Computed values

compound & space group & system & functional & work function φ [eV] \\
\hline
intermetallic YPt$_{2}$Sn & P6$_{3}$/mmc & (10-12) slab & r²SCAN+rVV10 & 3.94 \\
intermetallic Ta$_{5}$Mo$_{4}$Co & P4/mmm & (105) slab & r2SCAN & 4.63 \\
Ta$_{3}$Ge$_{2}$ (tantalum germanide) & P4/mbm & (221) slab & r2SCAN & 4.30 \\
BiSc2I2 & R-3m & (0001) surface & r²SCAN+D4 & 3.63 \\
Sc6Co2Al & Immm & (111) surface & r2SCAN & 3.68 \\
intermetallic PaZrCo & Fddd & (011) slab, NM calculation & r2SCAN & 3.17 \\
Hf$_{5}$N$_{2}$ (hafnium nitride) & C2/c & (112) slab & r²SCAN+rVV10 & 4.04 \\
Sc$_{6}$Se$_{2}$S$_{3}$ & C2/m & (10-1) slab & r2SCAN & 2.90 \\
ZnZr$_{4}$N$_{3}$ (zinc zirconium nitride) & P6$_{3}$/mmc & (10-12) slab & r2SCAN & 3.02 \\
intermetallic Ag$_{7}$In$_{6}$ & R-3m & (10-11) slab & r2SCAN & 4.28 \\
LiSr$_{2}$Fe$_{2}$N$_{3}$ (lithium strontium iron nitride) & C2/c & (111) slab & r2SCAN & 2.25 \\
CeRuAl & Pnma & (011) surface & r2SCAN & 2.85 \\